Gd-doped layered hexagonal AlN (33.3% of cation sites, layers held flat), clamped to the wurtzite phase's (0001) plane at +2% biaxial strain, one quasi-random Al32Gd16N48 cell | r²SCAN+rVV10 (remark: not checked against measurements) | energy relative to the wurtzite film 281.1 meV per formula unit
CH2CCHCCH2 adsorbed on Al/Sc-terminated Al3Sc(111) | r²SCAN+rVV10//rev-vdW-DF2 (remark: the same calculation in rev-vdW-DF2 missed its lab check) | formation energy w.r.t. CH$_{4}$(g) + H$_{2}$(g) 6.09 eV
monoclinic HfO$_{2}$ (P2$_{1}$/c), Sn atom occupying a Hf lattice site neighboring interstitial H, charge +1, C1 symmetry, local vibrational mode: the highest of 2, mainly a stretch of O-H | PBEsol at r²SCAN's lattice | harmonic frequency 3305 1/cm
Si, substitutional Bi, charge +1, no free-carrier scattering, 1e20 defects/cm³ | PBEsol (partly with r²SCAN force constants) + T-matrix and Boltzmann transport (remark: the same calculation in r2SCAN missed its lab check on dopants that give free carriers; from a small supercell, whose images affect the defect strongly) | κ$_{L}$ (300 K, defect mass perturbation only) 49.1 W/m·K | phonon thermal conductivity at room temperature with defect-induced force-constant changes but no mass difference 109 W/m·K
wz-AlN with a cation-site Ga concentration of 33.3%, stress-free, one quasi-random Al32Ga16N48 cell, lowest unconstrained path found for polarization reversal in 48 formula units | HSE06 on r²SCAN+rVV10 geometries | calculated bandgap (at the transition state) 4.4 eV
Ti(CH$_{3}$CH(CH$_{2}$)CH$_{3}$)Cl$_{3}$* + H* → TiCl$_{3}$* + CH$_{3}$CH(CH$_{3}$)CH$_{3}$* on the Al-terminated Al$_{3}$Ti(110) surface | harmonic transition-state theory on rev-vdW-DF2 (remark: this method missed its lab check on barriers) | log10 of the forward rate constant in site⁻¹ s⁻¹ at 200 °C and unit coverages 4.9 | log10 of the forward rate constant in site⁻¹ s⁻¹ at 300 °C and unit coverages 6.4 | log10 of the forward rate constant in site⁻¹ s⁻¹ at 400 °C and unit coverages 7.5 | log10 of the reverse reaction rate per site in s⁻¹ at unit coverages and 300 °C 2.6
LuIr$_{3}$B$_{2}$ (P6/mmm) | r2SCAN meta-GGA (remark: not checked against measurements; the lattice has imaginary phonons at 295 K in one or more functionals) | percentage Lu s character of the projected density of states at the Fermi level 3 % | Lu d-orbital share of the PDOS at E$_{F}$ 11 % | percentage Ir s character of the projected density of states at the Fermi level 4 % | Ir p-orbital share of the PDOS at E$_{F}$ 3 % | Ir d-orbital share of the PDOS at E$_{F}$ 60 % | percentage B s character of the projected density of states at the Fermi level 3 %
Ge(001)-2×1, otherwise covered with H, at −1.5% in-plane strain, reaction Cl* + H* → HCl(g) (recombinative desorption) at the two atoms of one dimer (Ge-Cl and Ge-H), 2.48 nm² cell | rev-vdW-DF2//r²SCAN+rVV10 (remark: not checked against measurements) | reaction energy to the separated products 1.70 eV | reaction energy with products still adsorbed 1.45 eV | ΔE$_{des}$ of the gaseous product 0.25 eV
(La, Ga)-codoped Hf$_{0.5}$Zr$_{0.5}$O$_{2}$ in the antipolar Pbca structure (3.12% and 3.12% cation substitution, respectively, with compensating vacancies at 1.56% of O sites), stress-free, one quasi-random Hf15Zr15LaGaO63 cell | r²SCAN+rVV10 | mean Bader net atomic charge on lanthanum 2.13 e | mean Bader net atomic charge on hafnium 2.72 e | mean Bader net atomic charge on zirconium 2.69 e | mean Bader net atomic charge on gallium 2.01 e | mean Bader net atomic charge on oxygen -1.35 e
bare Si(001)-(2×1) surface, biaxial strain +3.0%, reaction Al (second layer) + Si (top layer) → Al (top layer) + Si (second layer) (direct exchange between the top two layers; the two bonded atoms swap places directly, with no adatom or vacancy to help), 2.51 nm² cell | transition-state theory on RPBE//r²SCAN+rVV10 (remark: not checked against measurements; a bare dimer is flat rather than buckled in some state; its electronic state is in doubt; on this stretched face a flat dimer may be lower) | log₁₀ of the first-order rate constant for crossing the barrier from an intermediate, in s⁻¹, at 400 °C 1.9 | log₁₀ of the first-order rate constant for crossing the barrier from an intermediate, in s⁻¹, at 600 °C 4.6 | log₁₀ of the first-order rate constant for crossing the barrier from an intermediate, in s⁻¹, at 800 °C 6.3 | log₁₀ of the first-order rate constant for crossing the barrier from an intermediate, in s⁻¹, at 1000 °C 7.4
beta-Ga2O3 (C2/m), Sc on Ga's site next to a vacancy of Ga, in the lowest form on its migration path | HSE06 hybrid DFT (remark: depends on the cell's size; a rival form or path lies close; not checked against measurements) | relaxation volume ΔV$_{rel}$ of the -3 charge state, Fermi energy at the valence band edge 9.1 Å³ | defect relaxation volume in charge state -3 at E$_{F}$ = E$_{CBM}$ -13.1 Å³
gaseous TeO2(OH)⁻, singlet, anion of: hydroxodioxotellurium | ωB97X-D3(BJ) | ZPE correction 0.502 eV | minimum harmonic frequency ω$_{min}$ 192 1/cm | highest harmonic frequency 3817 1/cm
the gas-phase reaction ZrCl(OiPr)3 → ZrCl(OiPr)2 + OiPr | a collision-limit estimate on ωB97M-V//PBE0-D3(BJ) (remark: not checked against measurements) | log10 of the upper limit to the high-pressure-limit rate constant (s⁻¹) at 200 °C -33.4 | log10 of the upper limit to the high-pressure-limit rate constant (s⁻¹) at 300 °C -24.0 | log10 of the upper limit to the high-pressure-limit rate constant (s⁻¹) at 400 °C -17.4
germanium dangling bond with three silicon neighbors near the interface between SiO$_{2}$ and relaxed Si$_{0.75}$Ge$_{0.25}$(001), 0.5 Å into the Si0.75Ge0.25 from interface 2, total charge 0, reaction: Ge• + H2 → Ge-H + H | r2SCAN meta-GGA (remark: one path at one site in one model; the end was held apart, and is no minimum; the same calculation in HSE06 missed its lab check) | energy of the final state with respect to the neutral dangling bond plus free H$_{2}$ 1.42 eV
gas-phase dissociative ionization e⁻ + WCl5(OiPr) → WCl5⁺ + OiPr + 2 e⁻ | r²SCAN-D4//ωB97X-D3(BJ) (remark: not checked against measurements) | 0 K thermochemical limit for the reaction 11.42 eV
the reaction chain-C6* → CCCC* + C2* on Rh(211), chain-C6: a chain of bare carbon atoms | rev-vdW-DF2 | TS bond distance of the cleaving C–C bond 2.04 Å | imaginary frequency of the transition state (magnitude, rigid slab) 559 1/cm | q$_{ads}$(TS), net Bader charge -1.51 e | zero-point energy correction to the forward activation energy -0.07 eV
α-cristobalite SiO2(101) with 4.9 F per nm², etch step (*O)3SiF + HF(g) + HF(g) → (*O)2SiF2 + *OH + HF(g) (HF breaking the Si-O back bond, with a second HF as the proton's relay), 1.63 nm² cell | HSE06-D3(BJ)//r²SCAN+rVV10 | calculated E$_{gap}$ (thin slab, incl. surface states, before reaction) 8.23 eV | highest occupied level of the slab relative to the vacuum level before reaction -10.3 eV | LUMO level of the slab before the etch step (E$_{vac}$ = 0) -2.07 eV | calculated band gap of the thin slab at the transition state, including surface states 8.07 eV | calculated electronic gap of the thin product slab (surface states included, no gas-phase products present) 8.19 eV | vacuum-referenced energy of the slab's highest occupied state after reaction and desorption of any volatile product -10.1 eV
cubic BAs, interstitial Ni, neutral, 1e20 defects/cm³ | r²SCAN + T-matrix and Boltzmann transport (remark: this method missed its lab check; rough, as an atom is too loosely held to be harmonic) | relative decrease in lattice thermal conductivity κ$_{L}$ at room temperature 84 % | excess thermal resistivity at room temperature 3.7 m K/kW
NiCp(NO) adsorbed on Ni(111) | detailed balance with unit sticking on RPBE//rev-vdW-DF2 (remark: the same calculation in rev-vdW-DF2 missed its lab check on binding energies) | log10 of the desorption rate constant in s⁻¹ at 200 °C 11.8 | log10 of the desorption rate constant in s⁻¹ at 300 °C 12.7 | log10 of the desorption rate constant in s⁻¹ at 400 °C 13.3
adsorbate reaction NH* + O* ⟶ OH* + N* on the (211) surface of iridium | RPBE//rev-vdW-DF2 (remark: not checked against measurements) | energy of reaction with all species adsorbed separately 0.15 eV
BN (F$\bar{4}$3m), Co atom occupying a B lattice site, in its lowest form at each charge | r2SCAN meta-GGA (remark: the spin is unsure; not checked against measurements) | (0/+1) level relative to the valence band maximum 0.90 eV | pressure coefficient of ε(+1/0) − E$_{V}$ 4 meV/GPa | pressure coefficient of the (+1/0) transition level relative to the conduction band, as depth below the CBM -1 meV/GPa
amorphous phase of In-Ga-Zn-O with 1:1:2 cation stoichiometry, Ga atom (bonded to 4 O at 1.82 to 1.84 Å), defect-free, quenched sample 5 | r2SCAN meta-GGA (remark: such values missed their lab check; a learned potential made the glass) | ⁷¹Ga QCC (C_Q) -7.3 MHz | asymmetry parameter η of the electric field gradient tensor 0.81
α-AlF3(01-12) with one added AlF3 unit, ligand transfer F* + BCl3 → Cl* + BFCl2, which hands Cl to the added Al atom (originally bonded to 5 F), 1.92 nm² cell | transition-state theory on RPBE//r²SCAN+rVV10 (remark: r2SCAN+rVV10 missed its lab check on barriers; a higher saddle may lie on the way; much of the barrier may be the way back from a partly reacted state; the barrier may be largely the molecule's release from another site) | log10 of the gas-surface reaction rate per open site in s⁻¹ at 1 Torr and 150 °C, gas phase as the initial state -8.6 | log10 of the gas-surface reaction rate per open site in s⁻¹ at 1 Torr and 250 °C, gas phase as the initial state -6.8 | log10 of the gas-surface reaction rate per open site in s⁻¹ at 1 Torr and 350 °C, gas phase as the initial state -5.5
amorphous phase of In-Ga-Zn-O with 2:1:1 cation stoichiometry, O atom (bonded to 3 In and 1 Ga; 2.66 Å from the defect) at interstitial H (charge +1; as a hydroxyl; nearest metals Zn at 2.4 Å, Ga at 2.5 Å, In at 2.6 Å, In at 2.7 Å and In at 2.7 Å) | r2SCAN meta-GGA (remark: not checked against measurements; a learned potential made the glass; without the cell's charged background, about 0.2 eV higher per unit of positive charge; with the core hole its sign may differ) | initial-state O 1s binding energy relative to the average for oxygen in the defect-free film 0.21 eV | ΔE$_{B}$(O 1s, initial state) with respect to the same site in the defect-free cell 0.05 eV